delafossite YCuO2 (No. 166), under uniaxial strain of +1% in the [11-20] direction; optB88-vdW; strain energy per atom: 0.612 meV atom⁻¹; applied uniaxial stress (σ > 0 for tension): 1.435 GPa
Ti2Sn intermetallic (No. 194), under 12 GPa; r²SCAN+SOC (remark: doubtful: the average over energy may be far from the value at the Fermi level itself, and can even change the other way); electronic DOS in a window of about ±0.2 eV centered on the Fermi energy: 0.399 states/eV per atom
CaAgSeCl (No. 166); rVV10; volume per atom: 24.8 Å³/atom
Sc2CF2 (No. 164); rVV10; B_0: 81 GPa
Cs2PtF4Cl2 (I4/mmm), +2% uniaxial strain along [001], other dimensions held; hybrid DFT (HSE06); calculated E_g^dir: 3.643 eV
Ag2TeI4 (No. 87), +0.8% biaxial strain parallel to (100); MACE-MPA-0 (machine-learned potential); frequency of the lowest Γ-point optical mode (negative values denote imaginary frequencies): 31.09 1/cm
In2Al2PAs3 (Pmm2); DD-PBE0+SOC; calculated bandgap energy: 1.39 eV
CsVS2 (cesium vanadium sulfide) (No. 15); DFT (r2SCAN) (remark: doubtful; without LO-TO splitting); highest Γ-point phonon frequency: 461 1/cm